Calculated properties

a-HfO₂ (6.7 OH/nm²), trichloro(cyclopentadienyl)hafnium adsorbed on a full inhibitor layer of acetic acid (bound by AcOH + OH* → C2H3O2* + H2O; 6.7 per nm²), less one molecule per cell,, 1.19 nm² cell by transition-state theory on optB88-vdW//r²SCAN+rVV10 (remark: not checked against measurements; one patch of a glass that a learned potential made; with estimated vibrations) → Arrhenius activation energy of molecular desorption (250 °C) 1.26 eV, log10 of the rate constant of molecular desorption in s⁻¹ (150 °C) 3.7, log10 of the rate constant of molecular desorption in s⁻¹ (250 °C) 6.6, log10 of the rate constant of molecular desorption in s⁻¹ (350 °C) 8.6